formula	case	theory	remark	result
non-crystalline Si₂N₂O with functional groups at areal densities of 1.7 nm⁻² (NH₂), 3.4 nm⁻² (OH) and 3.4 nm⁻² (NH)	etch step (*NH)(*O)SiF2 + HF(g) + NH3(g) → (*NH)SiF3 + *OH + NH3(g) (HF breaking the Si-O back bond, with NH3 as the proton's relay; once the site has reacted with 1 HF), reactive Si, pre-reaction bond lengths F 1.58, F 1.60, O 1.62, N 1.68 Å, 1.62 Å bond broken, 1.18 nm² supercell	transition-state theory on HSE06-D3(BJ)//r2SCAN+rVV10	r2SCAN+rVV10 missed its lab check on barriers; a higher saddle may lie on the way; a proton is already shared or passed in the adsorbed state; its edge-sharing tetrahedra may be unusually reactive; one patch of a glass that a learned potential made; one site of one small amorphous model; the surface is metastable, as it has a lower form	base-10 logarithm of the first-order rate constant in s⁻¹ for reaction of the adsorbed reactant at 25 °C -19.8; base-10 logarithm of the first-order rate constant in s⁻¹ for reaction of the adsorbed reactant at 250 °C -6.5; base-10 logarithm of the first-order rate constant in s⁻¹ for reaction of the adsorbed reactant at 600 °C 0.6
α-cristobalite SiO₂(101) with a single-silanol surface concentration of 4.9 × 10¹⁴ cm⁻²	reaction O-Zr(NEtMe)2(OH)* + H2O → O-Zr(NEtMe)(OH)2* + HNEtMe (co-reactant's ligand exchange; following O-H* + Zr(NEtMe)4 → O-Zr(NEtMe)3* + HNEtMe and then O-Zr(NEtMe)3* + H2O → O-Zr(NEtMe)2(OH)* + HNEtMe; the grafted Zr is bonded to one O and one OH of the surface), computational cell spanning 1.63 nm^2	transition-state theory on r2SCAN+rVV10	this method missed its lab check on barriers	log10 of the first-order rate constant in s⁻¹ for barrier crossing from the adsorbed state at 100 °C 9.1; log10 of the first-order rate constant in s⁻¹ for barrier crossing from the adsorbed state at 200 °C 9.7; log10 of the first-order rate constant in s⁻¹ for barrier crossing from the adsorbed state at 300 °C 10.0; log10 of the first-order rate constant in s⁻¹ for barrier crossing from the adsorbed state at 400 °C 10.3
bare a-InGaZnO₄	reaction SiH(NMe2)3 → SiH(NMe2)2* + NMe2* (dissociative adsorption), computational cell spanning 1.16 nm^2	transition-state theory on r2SCAN+rVV10	this method missed its lab check on barriers; a higher saddle may lie on the way; one patch of a glass that a learned potential made	log10 of the first-order rate constant in s⁻¹ for barrier crossing from the adsorbed state at 100 °C -4.0; log10 of the first-order rate constant in s⁻¹ for barrier crossing from the adsorbed state at 200 °C -0.5; log10 of the first-order rate constant in s⁻¹ for barrier crossing from the adsorbed state at 300 °C 1.8; log10 of the first-order rate constant in s⁻¹ for barrier crossing from the adsorbed state at 400 °C 3.4
GaAs(110) with OH on every surface Ga and H on every surface As, one per atom	reaction O-H* + SiH3(NiPr2) → O-SiH3* + HNiPr2 (first ligand exchange), 1.35 nm² simulation cell	transition-state theory on rev-vdW-DF2//r2SCAN+rVV10	r2SCAN+rVV10 missed its lab check on barriers	log₁₀ of the first-order rate constant for reaction from the adsorbed state, in s⁻¹, at 100 °C 4.9; log₁₀ of the first-order rate constant for reaction from the adsorbed state, in s⁻¹, at 200 °C 6.5; log₁₀ of the first-order rate constant for reaction from the adsorbed state, in s⁻¹, at 300 °C 7.5; log₁₀ of the first-order rate constant for reaction from the adsorbed state, in s⁻¹, at 400 °C 8.3
β-Si3N4(0001) with 6.0 Si-H and 6.0 NH per nm²	etch step (*N)2(*NH)SiH + HF(g) + HF(g) → (*N)2(*NH)SiF + HF(g) + H2(g) (HF replacing H, with a second HF as the proton's relay), 1.50 nm² cell	transition-state theory on r2SCAN+rVV10	this method missed its lab check on barriers	base-10 logarithm of the first-order rate constant in s⁻¹ for reaction of the adsorbed reactant at 25 °C -13.8; base-10 logarithm of the first-order rate constant in s⁻¹ for reaction of the adsorbed reactant at 250 °C -2.8; base-10 logarithm of the first-order rate constant in s⁻¹ for reaction of the adsorbed reactant at 600 °C 3.1
bare rutile GeO2(110)	etch step *OH + *OH → *O + H2O(g) (H2O forming from OH and a neighbouring OH; once the site has reacted with 2 HF), 1.07 nm² cell	transition-state theory on RPBE//r2SCAN+rVV10	not checked against measurements; sensitive to the slab's thickness; the initial surface may have a lower form; the products lie above the transition state	base-10 logarithm of the rate constant k (s⁻¹) for crossing the activation barrier at 25 °C -16.9; base-10 logarithm of the rate constant k (s⁻¹) for crossing the activation barrier at 250 °C -3.8; base-10 logarithm of the rate constant k (s⁻¹) for crossing the activation barrier at 600 °C 3.2
(OH + H)/Ge(100)-(2×1) (one pair on each dimer, every OH on the same side of the row)	etch step (*Ge)2(*GeH)Ge(OH) + HF(g) + H2O(g) → (*Ge)(*GeH)GeF(OH) + *GeH + H2O(g) (HF breaking the Ge-Ge back bond, with H2O as the proton's relay), at the Ge coordinated before reaction to one O (1.80 Å) and three Ge (2.44, 2.45, 2.52 Å), the 2.44 Å bond breaking, 1.28 nm² cell	transition-state theory on RPBE//r2SCAN+rVV10	r2SCAN+rVV10 missed its lab check on barriers; a higher saddle may lie on the way	base-10 logarithm of the first-order rate constant in s⁻¹ for reaction of the adsorbed reactant at 25 °C -21.7; base-10 logarithm of the first-order rate constant in s⁻¹ for reaction of the adsorbed reactant at 250 °C -6.9; base-10 logarithm of the first-order rate constant in s⁻¹ for reaction of the adsorbed reactant at 600 °C 1.0
LaF₃ (0001) surface	ligand transfer F* + BCl3 → Cl* + BFCl2, which hands Cl to a top La atom (originally bonded to 9 F; already with 2 Cl in place of as many F), in-plane supercell area: 1.33 nm2	transition-state theory on rev-vdW-DF2//r2SCAN+rVV10	r2SCAN+rVV10 missed its lab check on barriers; other bonds change too; the products lie above the transition state; the saddle may be that of another motion	log10 of the first-order rate constant in s⁻¹ for reaction of the adsorbed reactant at 150 °C 9.7; log10 of the first-order rate constant in s⁻¹ for reaction of the adsorbed reactant at 250 °C 10.2; log10 of the first-order rate constant in s⁻¹ for reaction of the adsorbed reactant at 350 °C 10.6
clean InN(0001)-(2×2) with In adatoms	reaction Al(CH3)3(g) → Al(CH3)2* + CH3* (dissociative adsorption; Al(CH3)2 goes to the In rest atom and CH3 to the In adatom) at an adatom and the nearest rest atom (bare In and bare In), 1.30 nm² simulation cell	transition-state theory on rev-vdW-DF2//r2SCAN+rVV10	r2SCAN+rVV10 missed its lab check on barriers; this method's largest rise lies between other states	log₁₀ of the first-order rate constant for reaction from the adsorbed state, in s⁻¹, at 400 °C 11.3; log₁₀ of the first-order rate constant for reaction from the adsorbed state, in s⁻¹, at 550 °C 11.7; log₁₀ of the first-order rate constant for reaction from the adsorbed state, in s⁻¹, at 700 °C 12.0
otherwise bare Ge(001)-(2×1)	reaction SiH2Cl* → SiH2* + Cl* (decomposition of an adsorbed fragment; the group's Cl moves to a surface Ge atom that is three or more bonds from its site, and its Si atom bonds to a surface Ge atom that is two bonds from its site) at the two atoms of one dimer (Ge-SiH2Cl and Sn-Cl), 2.56 nm² simulation cell	transition-state theory on rev-vdW-DF2//r2SCAN+rVV10	r2SCAN+rVV10 missed its lab check on barriers; a higher saddle may lie on the way; a lower path may exist; a state with two lone dangling bonds may have a lower, spin-polarized form; other bonds change too; the reference surface relaxed to a lower form	log₁₀ of the first-order rate constant for barrier crossing at 300 °C, in s⁻¹ 2.7
Si(100)-2×1 fully terminated by H–Si–Si–H dimers	reaction Si-H* + SiH2Me2 → Si-SiHMe2* + H2 (ligand exchange on a hydrogen-ended surface), computational cell spanning 1.18 nm^2	transition-state theory on HSE06-D3(BJ)//r2SCAN+rVV10 with a ωB97M-V cluster correction	not checked against measurements	log10 of the first-order rate constant in s⁻¹ for barrier crossing from the adsorbed state at 300 °C -8.8; log10 of the first-order rate constant in s⁻¹ for barrier crossing from the adsorbed state at 400 °C -5.6
(0001) surface of α-Al₂O₃, hydroxylated with 15.3 bridging OH per nm²	reaction O-H* + (O)2Ta(NMe2)3* → (O)3Ta(NMe2)2* + HNMe2 (later ligand exchange; following O-H* + Ta(NMe2)5 → O-Ta(NMe2)4* + HNMe2 and then O-H* + O-Ta(NMe2)4* → (O)2Ta(NMe2)3* + HNMe2; the grafted Ta is bonded to two O and one OH of the surface), computational cell spanning 1.37 nm^2	transition-state theory on RPBE//r2SCAN+rVV10	r2SCAN+rVV10 missed its lab check on barriers; the products lie above the transition state	base-10 logarithm of the rate constant in s⁻¹ for crossing the activation barrier at 100 °C 8.0; base-10 logarithm of the rate constant in s⁻¹ for crossing the activation barrier at 200 °C 8.9; base-10 logarithm of the rate constant in s⁻¹ for crossing the activation barrier at 300 °C 9.6; base-10 logarithm of the rate constant in s⁻¹ for crossing the activation barrier at 400 °C 10.0